Crystal  Case  Functional  Remark  Result
reaction Rh(C2H4)2(acac)* → Rh(C2H4)(acac)* + C2H4* on Rh(211) precovered with 7.9 NH per nm²  1.78 nm² cell, acac: acetylacetonate  harmonic transition-state theory on RPBE//rev-vdW-DF2  a lower path, on which other bonds change too, may exist; may be too fast, as any rise to the separated fragments isn't counted; the reactant is unbound in this method, so this means little  log10 of the rate constant of the forward reaction in s⁻¹ at 200 °C -3.8; log10 of the rate constant of the forward reaction in s⁻¹ at 300 °C -0.6; log10 of the rate constant of the forward reaction in s⁻¹ at 400 °C 1.7
*CCHCHCHCHC → *CCHCHCHCC + *H on Ir(111) predosed with nitrogen to 3.9 atoms nm⁻²  surface cell area 1.03 nm²  harmonic transition-state theory on r²SCAN+rVV10//rev-vdW-DF2  the same calculation in rev-vdW-DF2 missed its lab check on clean surfaces' barriers; the layer rearranges into a higher form than its reference, and a lower one may exist  log10 of the rate constant of the forward reaction in s⁻¹ at 200 °C -3.9; log10 of the rate constant of the forward reaction in s⁻¹ at 300 °C -0.7; log10 of the rate constant of the forward reaction in s⁻¹ at 400 °C 1.5
N2H4* + O* → NH2NH* + OH* on Ru(10-15) predosed to 8.9 O per nm²  surface cell area 1.35 nm²  harmonic transition-state theory on optB88-vdW//rev-vdW-DF2  the same calculation in rev-vdW-DF2 missed its lab check on clean surfaces' barriers; the layer rearranges into a higher form than its reference, and a lower one may exist; the search may have missed a lower arrangement of the layer  log10 of the forward rate constant in s⁻¹ at 200 °C, per site at unit coverages 9.6; log10 of the forward rate constant in s⁻¹ at 300 °C, per site at unit coverages 10.1; log10 of the forward rate constant in s⁻¹ at 400 °C, per site at unit coverages 10.5; log₁₀(k_−1/s⁻¹), reverse step, per site with θ = 1 for each reacting adsorbate, T = 300 °C 10.1
elementary step Mo((CH3)3CN)2(N(CH3)2)2(ads) → Mo((CH3)3CN)2(CH3NCH2)(N(CH3)2)(ads) + H(ads) on CH3-precovered Mo(110) (5.7 CH3 nm⁻²)  surface cell area 1.75 nm²  harmonic transition-state theory on RPBE//rev-vdW-DF2  getting through the layer probably has a higher barrier; may be too fast, as any rise to the separated fragments isn't counted; the reactant is unbound in this method, so this means little  log10 of the rate constant of the forward reaction in s⁻¹ at 200 °C -44.6; log10 of the rate constant of the forward reaction in s⁻¹ at 300 °C -35.9; log10 of the rate constant of the forward reaction in s⁻¹ at 400 °C -29.7